DFT results

Formula, Symmetry, Theory, R at λ = 450 nm [%], R at λ = 550 nm [%], R at λ = 633 nm [%], R at λ = 650 nm [%]
BaAlSn, P-6m2, DFT-r2SCAN, 36, 44, 44, 44
strontium lanthanum nickel arsenide (SrLaNi2As2), "P-3m1, No. 164", DFT-r2SCAN, 31, 39, 47, 46
yttrium tantalum platinum silicide (Y2TaPt3Si4), "P-4m2, No. 115", DFT-r2SCAN, 47, 50, 54, 54
NiAuZn6 intermetallic, "C2/m, No. 12", DFT-r2SCAN, 63, 58, 65, 66
MgZr2Pd3, P-3m1, DFT-r2SCAN, 37, 44, 49, 50
Y2Pd3GaAl4, P-4m2, DFT-r2SCAN, 44, 52, 66, 68
Ba4Au3Al, Pmm2, DFT-r2SCAN, 34, 45, 55, 56
La3Pd3Au2 intermetallic, "P-62m, No. 189", DFT-r2SCAN, 40, 38, 41, 41
uranium iron silicide (UFe2Si2), "I4/mmm, No. 139", DFT-r2SCAN, 45, 51, 51, 51
copper silicide (Cu2Si), "Cmcm, No. 63", DFT-r2SCAN, 62, 62, 63, 63
Ag3Sc2SnSe6, C2/m, DFT-r2SCAN, 37, 34, 30, 30
LaIrSn2 intermetallic, "Cmcm, No. 63", DFT-r2SCAN, 45, 47, 51, 51
SrCu5As2, Immm, DFT-r2SCAN, 40, 36, 30, 31
La6Mg5Bi intermetallic, "Cmmm, No. 65", DFT-r2SCAN, 51, 59, 61, 61
Mg4PtAu2 intermetallic, "R-3m, No. 166", DFT-r2SCAN, 67, 66, 67, 68
ruthenium tantalum germanide (Ru2TaGe), "I4/mmm, No. 139", DFT-r2SCAN, 53, 50, 47, 47
BaNiSn3, Pmn21, DFT-r2SCAN, 54, 58, 61, 62
NbZn7 intermetallic, "Fm-3m, No. 225", DFT-r2SCAN, 51, 44, 44, 45
ScAu6Zn8 intermetallic, "R-3, No. 148", DFT-r2SCAN, 64, 59, 56, 56
Na2HgPb intermetallic, "Cmcm, No. 63", DFT-r2SCAN, 59, 62, 65, 64
Hf4VIr3, I4/mmm, DFT-r2SCAN, 54, 54, 52, 52
Rh2SmB2C, "I4/mmm, No. 139", DFT-r2SCAN, 52, 49, 48, 48
CoRh2Ga3 intermetallic, "P4/mmm, No. 123", DFT-r2SCAN, 48, 47, 47, 47
scandium zinc germanide (ScZnGe), "Pnma, No. 62", DFT-r2SCAN, 47, 49, 51, 52